r2SCAN + SOC run on YP3O9 (space group Cc), holes (remark: The holes are so heavy that they may hop rather than move in bands, which the calculation assumes) finished: Seebeck coefficient (1e+18 cm⁻³ doping, 900 K) = 808 μV/K, Seebeck coefficient (1e+19 cm⁻³ doping, 900 K) = 610 μV/K, Seebeck coefficient (1e+20 cm⁻³ doping, 900 K) = 411 μV/K, Seebeck coefficient (1e+21 cm⁻³ doping, 900 K) = 210 μV/K